Simulation summary

| compound | symmetry | theory | result |
|---|---|---|---|
| rhombohedral Mg2ZrSn(SO4)6 | R3 | r2SCANh | calculated electronic band gap 5.5 eV |
| tetragonal Cs2MgF4 | I4/mmm | r2SCAN | bulk modulus B0 38 GPa |
| cubic ordered Mg0.75Cd0.25S | P-43m | HSE06 | calculated electronic band gap 3.8 eV |
| tetragonal NaPrMo2O8(1 1 4) surface | I-4 | r2SCAN | specific surface energy 0.7 J/m2 |